Computed values

crystal & case & method & remark & result \\
\hline
unsupported (110) thin film of I41/amd anatase TiO2 with a thickness of 12 metal-atom layers & 3 H2O(ads) per side per cell, cell area 25 Å² & HSE06 on r2SCAN+rVV10 geometries & not checked against measurements; some molecules are loosely bound and turn easily; sensitive to the arrangement of H & absolute vacuum-level difference between the two surfaces 0.07 eV; IE shift vs. bare film (from bulk Ev, avg. of both faces) -1.09 eV \\
M-phase (P21/c) HfO2 (110) film with 8 layers of metal ions and vacuum on both sides & 3 HCl(ads) per side per cell, cell area 38 Å² & PBEsol on r2SCAN+rVV10 geometries & not checked against measurements; sensitive to the arrangement of H & absolute vacuum-level difference between the two surfaces 0.01 eV \\
freestanding (111)-oriented cubic Fm-3m ZrO2 thin film with a thickness of 5 cation layers & 1 HF(ads) per side per cell, cell area 45 Å² & LDA on r2SCAN+rVV10 geometries & not checked against measurements; the film left that phase as it relaxed, and what it became depends on the search; sensitive to the arrangement of H & absolute vacuum-level difference between the two surfaces 0.00 eV \\
isolated slab with 8 metal-atom layers built from bulk non-polar Pbcn Hf0.5Zr0.5O2 in the (011) orientation & Miller indices referred to a 4.9 × 5.7 × 5.2 Å cell, alternating Hf and Zr planes, 2 H2O adsorbed per 38 Å² cell on each surface & r2SCAN on r2SCAN+rVV10 geometries & not checked against measurements; it may have no barrier to the lower form; sensitive to the arrangement of H; only metastable & absolute vacuum-level difference between the two surfaces 0.12 eV \\
free-standing 8-cation-layer (11-20) slab of hexagonal P-3m1 La2O3 & hkl in the 3.9 × 3.9 × 6.1 Å cell setting, 4 H2O/41 Å² adsorbed on each face & LDA on r2SCAN+rVV10 geometries & not checked against measurements; some molecules are loosely bound and turn easily; sensitive to the arrangement of H & absolute vacuum-level difference between the two surfaces 0.17 eV \\